Simulation summary

## GaS (No. 160), 2D slab, thickness of 4 layers
PBE+D3(BJ) results
calculated minimum direct band gap: 1.860 eV
experiment: bulk GaS (hexagonal, P63/mmc): smallest direct gap = 3.05 eV

## beta-Co(1 1 1), film thickness 10.0 Å
WC results
density of states N(E) averaged over approximately EF ± 0.2 eV: 1.128 states/eV per atom
spin polarisation near the Fermi level: -72.38 %
max. atomic spin moment ms: 1.758 Bohr magnetons

## CoMgF4(0 1 0) (No. 65), film thickness 6.6 Å
PBEsol results
E_surf: 0.56 J/m2

## Nb4Ta2C3 (No. 8), Hf at the Ta position (site 2 of 2), 1 out of 6
r2SCAN+SOC results
density of states N(E) averaged over approximately EF ± 0.4 eV: 0.369 states/eV per atom